DFT results

| crystal | system | method | remark | specific resistance added to the clean boundary's [fΩ m²] | specific resistance [fΩ m²] | mean electron reflection probability [%] | Landauer conductance per area [×10¹⁵ S/m²] |
|---|---|---|---|---|---|---|---|
| Si-doped Σ19 (116)[1-10] symmetric tilt grain boundary of bcc Mo | replacing Mo, 1.63 solute atoms per nm² | LAK + Landauer transport | the same calculation in r2SCAN missed its lab check on pure metals' clean boundaries; may not be converged | 0.038 | 0.935 | 52.7 | 0.5632 |
| N at the (10-12)[1-210] symmetric tilt grain boundary in hcp Ru | interstitial impurity, 1.46 impurity atoms per nm² | r2SCAN + Landauer transport | this method missed its lab check on pure metals' clean boundaries; may not be converged | -0.037 | 0.507 | 46.9 | 0.9249 |